Within PBEsol, V_In^× in Zr3InN (zirconium indium nitride) in Cmcm, no. 63 (30-atom supercell, referenced to the pure elements) is found to have a formation enthalpy of 2.9 eV.

As substituting for Mg (4-fold site) in Mg3Nb6O11 in P-3m1 (1 in 6) was studied in PBEsol, where its substitutional energy equals 5.8 eV.

The (010) face of Ru2CoNiGe4 (ruthenium cobalt nickel germanide) in Cm, no. 8 (5.6 Å thick) was studied in PBEsol, where its E_surf equals 1.8 J m⁻².

Ta3Nb2Te4 in Cm was studied in HSE12s (remark: doubtful: the cell and its end members may not have kept one structure), where its enthalpy of mixing ΔH_mix from the I4/m end members Nb5Te4 and Ta5Te4 equals 14.53 meV per atom.

Within mTASK, Mg2Ge2SbAs2P in C2 (remark: doubtful) is found to have an electron band mass of 0.37 m_e.

Within rev-vdW-DF2, the (11-20) face of Hf2GaC (hafnium gallium carbide) in R-3m, no. 166 (6.5 Å thick) (remark: doubtful: it includes the strain energy of another functional's geometry) is found to have an E_surf of 2.7 J m⁻².

Within r2SCAN, the (001) face of Y-Fe-Al compound YFeAl4 in Pmma, no. 51 (6.7 Å thick) is found to have a DOS near EF (about ±0.2 eV) of 0.757 states/eV per atom.

Within PET-MAD-S 1.6 (machine-learned potential), Al_Cu^× in Sc-Cu-Al compound Sc3Cu2Al in P4/mmm, no. 123 (24-atom supercell, referenced to the pure elements) is found to have a formation enthalpy of -0.3 eV.

Within r2SCAN, V_F^× (6-fold site) in CsCuF3 (cesium copper fluoride) in I4/mcm, no. 140 (30-atom supercell, referenced to the pure elements) is found to have a formation enthalpy of 3.3 eV.

The (010) surface of Ba2RuO2Se2 in C2/m (6.0 Å film) was studied in r2SCAN+D3(BJ)-ATM, where its highest spin magnetic moment among all atomic sites equals 1.316 μ_B.

V_Al^× in Ti-Al compound Ti7Al in Fm-3m, no. 225 (32 atoms per supercell) was studied in HSE06, where its DOS near EF (about ±0.4 eV) equals 1.074 states/eV per atom.

Within PBEsol, the (0001) face of Cu-Al compound Cu6Al in R-3m, no. 166 (14.3 Å thick) is found to have an E_surf of 1.7 J m⁻².